Within r²SCAN+rVV10, a freestanding (210)-oriented antipolar Pbca HfO₂ thin film with a thickness of 3 cation layers (indices based on a 10.0 × 5.2 × 5.0 Å unit cell, bare surfaces) (remark: not checked against measurements; it may have no barrier to the lower form; only metastable) is found to have a surface stress along the 5.04 Å cell edge (tensile positive) of -1.82 N/m, a surface stress τ transverse to the 5.04 Å unit-cell edge (τ > 0 tensile) of 3.97 N/m and a shear surface stress along the 5.04 Å cell edge (absolute value) of 0.00 N/m. An O vacancy (charge +1; the missing O was bonded to 1 In, 1 Ga and 1 Zn; nearest metals Ga at 1.9 Å, Zn at 2.3 Å, In at 2.5 Å, Zn at 3.2 Å and In at 3.4 Å) in non-crystalline InGaZnO₄ was studied in LAK on r²SCAN geometries (remark: not checked against measurements; a learned potential made the glass; it may ionize in a larger cell; this form is never the stable one in HSE06), where its standard deviation σ of the entire In, Ga and H hyperfine pattern in ESR equals 86.6 mT, its overall ESR hyperfine broadening from In, Ga and H nuclei (standard deviation σ, single dominant nucleus excluded) equals 38.5 mT and its spin PR (fraction of the ~170-atom supercell) equals 0.045. the gas-phase reaction YCl3 + NH3 → YCl2(NH2) + HCl was studied in r²SCAN-D4//PBE0-D3(BJ) (remark: not checked against measurements), where its molar enthalpy of reaction, Δ_rH_m, at 298 K equals 110.6 kJ/mol. Within HSE06, tetragonal Ba1 Nb4 O6 (P4/mmm) (r2SCAN lattice parameters and atomic positions) is found to have a ⟨vF⟩ of 6.03 ×10⁵ m/s. The reaction O-Ru(EtCp)* + O3 → O-Ru(EtCpO3)* (oxidant's insertion; following O-H* + Ru(EtCp)(dmpd) → O-Ru(EtCp)* + Hdmpd; the grafted Ru is bonded to one O and one OH of the surface; dmpd = 2,4-dimethylpentadienyl) on α-cristobalite SiO₂(101) terminated by 4.9 non-geminal single silanol groups per nm² (surface supercell of 1.63 nm²) was studied in r²SCAN+rVV10 (remark: not checked against measurements), where its energy of reaction, from isolated reactants to product equals -1.41 eV. Within PBE0-D3(BJ), the gas-phase reaction AsH2(OiPr) → AsH2(OH) + propene (remark: not checked against measurements) is found to have a one-step enthalpic barrier at 298 K of 240.0 kJ/mol and a single-step entropy of the transition state relative to the reactants at 298 K and 1 bar of 10 J/(mol K). The band of the bend of OH bonded to two Al (mixed with the bend of OH bonded to two Al and Hf; the 2nd highest in wavenumber of 4 such; 2 modes per cell) at the reacting site after the step O-H* + O-HfCl3* → (O)2HfCl2* + HCl (earlier: HfCl4 binds at O-H and loses Cl as HCl) on hydroxylated α-Al2O3(0001), with 15.3 bridging OH per nm² (1.4 nm² cell) was studied in r²SCAN+rVV10 (remark: the product may have lower forms), where its contribution of the assigned motion to the band equals 74 %. cation–anion codoped Pca2₁ ZrO₂ (Al on 6.25% of cation sites, F on 3.12% of anion sites) (at zero stress, single quasirandom Zr₃₀Al₂O₆₂F₂ supercell without domain walls, tensor axes: 1 long axis, 3 along P (P = 0 in fluorite)) was studied in PBEsol (remark: not checked against measurements), where its second-order elastic constant C44 equals 64 GPa, its second-order elastic constant C55 equals 60 GPa and its second-order elastic constant C66 equals 102 GPa. A surface Co atom (bonded to 9 Co, and to F of the adsorbate; 0.1 Å above the adsorbate-free surface's top heavy atom; one of 4 alike) beside reacted XeF2 (split into Xe (with no bond to the surface) and 2 × F (on Co)) on adsorbate-free Co(0001) (areal coverage of 1.19 per square nanometer) was studied in r²SCAN ΔSCF on r²SCAN+rVV10 geometries (remark: its lab check passed, but had no case like this; its calibration, in a metal, may not carry over; other products may be lower; about the mean of a spin-split line), where its Co 2p3/2 core-electron binding energy (CEBE) from EF on a scale anchored to one measured line equals 778.31 eV. a pair of neutral Ti and Cu atoms in vacuum (lowest electronic state found, unrestricted calculation) was studied in scalar-relativistic r²SCAN, where its net unpaired electron count at an internuclear distance of 1.1 Å equals 3, its net unpaired electron count at an internuclear distance of 1.2 Å equals 3, its net unpaired electron count at an internuclear distance of 1.3 Å equals 3, its net unpaired electron count at an internuclear distance of 1.4 Å equals 3, its net unpaired electron count at an internuclear distance of 1.5 Å equals 3 and its net unpaired electron count at an internuclear distance of 1.6 Å equals 3. Within PBE0-D3(BJ), the gas-phase reaction GaMe2(OiPr) + NH3 → GaMe2(NH2) + iPrOH is found to have an absolute wavenumber of the transition state's imaginary normal mode of 1040 1/cm, a d(N-H) of the breaking bond in the transition state of 1.337 angstrom, a d(Ga-O) of the breaking bond in the transition state of 2.037 angstrom, a RTS(O-H) for bond formation of 1.182 angstrom and a RTS(Ga-N) for bond formation of 1.992 angstrom. Within r²SCAN + transition-state theory with r²SCAN vibrations, cubic copper (Fm-3m) (remark: this method missed its lab check on diffusion in compounds, but not in pure metals) is found to have a local Arrhenius slope at 300 °C, as an activation energy, of the net-transport (not tracer) diffusivity of Cu of 1.96 eV, a log10 of the mass-transport (non-tracer) diffusion coefficient of Cu in cm²/s at 100 °C of -27.8, a log10 of the mass-transport (non-tracer) diffusion coefficient of Cu in cm²/s at 300 °C of -18.6, a log10 of the mass-transport (non-tracer) diffusion coefficient of Cu in cm²/s at 400 °C of -16.0, a pre-exponential factor of the net-transport (not tracer) diffusion coefficient of Cu of 0.05 cm²/s and a diffusion activation volume of Cu, net mass transport rather than tracer of 0.83 atomic volumes. Within r²SCAN+rVV10, BCl3 adsorbed on adsorbate-free Ge(100) with p(2×2) dimer buckling (supercell area of 1.28 nm²) (remark: the adsorbed molecule has a nearly broken bond) is found to have a molecular E_ads, negative for exothermic adsorption of -0.99 eV. Within rev-vdW-DF2, the reaction Ti(CH3)* → Ti* + CH3* on Al-terminated γ-TiAl(110) is found to have a Ti–C distance in the transition state, breaking bond of 3.82 angstrom, a TS imaginary mode frequency with a frozen slab (absolute value) of 37 1/cm, a transition-state net Bader charge of the adsorbate of -0.46 e and a change in forward activation energy on including zero-point energy of 0.00 eV. Within r²SCAN, the silicon-vacancy pair (Si(Hf)–v(O)) in monoclinic HZO (Pc) (polar orthorhombic, layer-by-layer Hf/Zr ordering on (001), defect charge -2, O site (nearest neighbors: 2 Hf at 2.04–2.13 Å, 1 Zr at 2.17 Å)) is found to have a Bader partial charge q on one hafnium atom lying 4.0 Å from the defect center of 2.65 e, a Bader partial charge q on one zirconium atom lying 4.2 Å from the defect center of 2.65 e and a Bader partial charge q on one hafnium atom lying 4.4 Å from the defect center of 2.64 e. Within PBE0-D3(BJ)//ωB97X-D3(BJ), the gas-phase ion-pair formation e⁻ + MgH(OMe) → MgH⁺ + OCH3⁻ + e⁻ (remark: not checked against measurements) is found to have a thermochemical threshold Eth(0 K) of 9.55 eV. The reaction PH3(g) → PH2* + H* (dissociative adsorption; PH2 goes to the Si atom and H to the C atom) at the two atoms of one dimer (bare Si and bare C) on adsorbate-free Si(001)-(2×1) (surface supercell of 2.36 nm²) was studied in r²SCAN+rVV10, where its TS distance between the P and Si atoms that become bonded equals 2.29 angstrom, its TS distance between the H and C atoms that become bonded equals 1.81 angstrom, its TS bond length of the P–H bond that is cleaved equals 1.52 angstrom and its lower bound on the TS imaginary frequency equals 1088 1/cm. Within RPBE, a single Rh adatom at an A-type step on Rh(111) with Ti in every other edge site (remark: the added element's arrangement is assumed) is found to have an energy at the lower step edge relative to the terrace of -1.188 eV. V_Al on the Al–Zr-terminated L1_2 Al₃Zr(111) surface (bulk-truncated surface) was studied in RPBE (remark: the same calculation in r2SCAN missed its lab check on pure metals' adatoms), where its energy barrier to migration equals 1.08 eV and its activation energy Q for diffusion, formation plus migration, at exact stoichiometry and 300 °C equals 2.71 eV. Within LAK on r²SCAN geometries, an O atom (bonded to 2 Ga at 1.81 to 1.82 Å) in a-InGaZnO (In:Ga:Zn = 1:3:2) (non-defective cell, melt-quench realization 5) (remark: such values missed their lab check; a learned potential made the glass; the sign means little, as η is near 1) is found to have a ¹⁷O QCC (C_Q) of -4.82 MHz. Within LAK on r²SCAN geometries, an O atom (bonded to 3 In and 1 Zn; 3.30 Å from the defect) at interstitial H (charge -1; as H on metal; nearest metals In at 1.8 Å, In at 2.0 Å, In at 2.4 Å, In at 3.2 Å and In at 3.6 Å) in a-InGaZnO (In:Ga:Zn = 4:1:1) (remark: such values missed their lab check; a learned potential made the glass; the structure isn't a minimum in HSE06; usually not the lowest form at this charge; includes a lasting rearrangement of the glass) is found to have a ¹⁷O QCC (C_Q) of 2.77 MHz. the (43-74) twin boundary in hexagonal close-packed ruthenium was studied in r²SCAN (remark: this method missed its lab check; a lower structure may exist), where its GB energy equals 2.04 J m-2 and its area-normalised excess volume equals 0.19 angstrom. Within r²SCAN, an In atom (neighbours O at 2.16, 2.20, 2.22, 2.23 and 2.23 Å; H at 1.90 Å; nearest metal In at 3.19 Å; 1.9 Å from the defect) at an O vacancy holding two H (charge 0; as two H on metals; the missing O was bonded to 4 In; nearest metals In at 2.1 Å, In at 2.1 Å, In at 2.3 Å, In at 2.5 Å and In at 3.5 Å) in In-Zn-O in the amorphous phase (In:Zn at. ratio 1:1) (remark: not checked against measurements; a learned potential made the glass; includes a lasting rearrangement of the glass; with the core hole its sign may differ) is found to have an initial-state contribution to the In 1s binding energy shift from the average over In atoms in the defect-free film of 0.27 eV and an In 1s binding energy shift in the initial-state approximation, relative to the same atom without the defect of 0.24 eV. An O atom (neighbours Ga at 1.82 Å (which has 4 O), In at 2.11 Å (5 O), Zn at 2.18 Å (4 O), In at 2.22 Å (6 O); 1.58 Å from the defect) at an O vacancy (charge +2; the missing O was bonded to 1 In, 2 Ga and 1 Zn; nearest metals Zn at 2.0 Å, In at 2.1 Å, Ga at 2.2 Å, Ga at 2.3 Å and In at 3.7 Å) in a-InGaZnO (In:Ga:Zn = 3:1:2) (spectrum broadened by 1 eV, photon energies calibrated using the experimental ZnO peak) was studied in r²SCAN with a full core hole (remark: such values missed their lab check; a learned potential made the glass; includes a lasting rearrangement of the glass), where its oxygen K-edge XAS onset (0.25 Mb cross-section threshold) equals 531.97 eV, its O K-edge absorption centroid position in the 528–548 eV window equals 538.86 eV, its X-ray absorption peak energy Ep (O K edge, 1st of 2 peaks) equals 534.2 eV and its energy position of oxygen K-edge XANES peak 2 of 2 equals 539.8 eV. Interstitial Au in diamond cubic Si (Fd-3m) (charge +1, no free-carrier scattering, 1e20 defects/cm³) was studied in r²SCAN + T-matrix and Boltzmann transport (remark: this method missed its lab check on dopants that give free carriers; rough, as an atom is too loosely held to be harmonic), where its kL (T = 200 K) equals 55.4 W/(m K), its kL (T = 400 K) equals 38.9 W/(m K) and its kL (T = 600 K) equals 30.5 W/(m K). solid W(C5H5)(CF3)(CO)3 (CF3 has SMILES F[C-](F)F) (molecular crystal, space group P1, 1 formula unit per primitive cell, hypothetical packing copied from the Mo analogue) was studied in rev-vdW-DF2 (remark: this method missed its lab check on differences between like compounds; probably too high, as the crystal has no thermal expansion or disorder), where its ΔS_subl (T = 298 K, P = 1 bar) equals 205 J/(mol K). Within PBEsol + Boltzmann transport with a constant mean free path, AlB2-type lutetium diboride (r2SCAN lattice parameters and atomic positions) (remark: not checked against measurements) is found to have an orbital MR (B ⊥ I, Bλ = 100 T nm, three-axis average) of 0.31 %, an orbital MR (B ⊥ I, Bλ = 1000 T nm, three-axis average) of 17 %, a longitudinal orbital MR ratio [ρ(B) − ρ(0)]/ρ(0) at Bℓ = 100 T nm, three-axis mean of 0.15 % and a longitudinal orbital MR ratio [ρ(B) − ρ(0)]/ρ(0) at Bℓ = 1000 T nm, three-axis mean of 8.2 %. Within HSE06 on r²SCAN geometries, an H atom (of a hydroxyl; nearest O at 0.967 and 2.38 Å; its O has Ga at 1.89 Å (which has 4 O), Zn at 2.15 Å (5 O)) at interstitial H (charge +1; as a hydroxyl; nearest metals Ga at 2.3 Å, Zn at 2.6 Å, Ga at 2.9 Å, In at 3.1 Å and Ga at 3.2 Å) in a-InGaZnO (In:Ga:Zn = 2:2:1) (remark: such values missed their lab check, which had only other elements; a learned potential made the glass; includes a lasting rearrangement of the glass) is found to have a ²H NMR quadrupolar coupling parameter C_Q of 0.300 MHz and an EFG asymmetry parameter η of 0.07. Within CCSD(T)//ωB97X-D3(BJ), gaseous ZnH(iPr) (name: hydrido(isopropyl)zinc) (remark: not checked against measurements) is found to have a vertical IE of 9.04 eV and an IE_ad of 8.42 eV. Molybdenum at the aluminum position (Mo(Al)) in monoclinic Al7 B1 N8 (Cm) (ordered alloy, 4b site with 4 N nearest neighbors at an average distance of 1.90 Å, under the growth conditions most favorable for the defect, Δμ_Mo = 0 eV and Δμ_Al = -2.17 eV relative to the elemental phases) was studied in r²SCAN with HSE06 band edges (remark: the host itself is unstable; the chemical potentials are unsure; not checked against measurements), where its midgap formation energy equals 2.08 eV. the gas-phase dissociative ionization e⁻ + MoCl3Br → MoCl3⁺ + Br + 2 e⁻ was studied in r²SCAN-D4//ωB97X-D3(BJ) (remark: not checked against measurements), where its thermochemical threshold Eth(0 K) equals 11.85 eV. the gas-phase dissociative ionization e⁻ + GeEtCl → GeCl⁺ + C2H5 + 2 e⁻ was studied in PBE0-D3(BJ)//ωB97X-D3(BJ) (remark: not checked against measurements), where its thermochemical threshold Eth(0 K) equals 9.89 eV.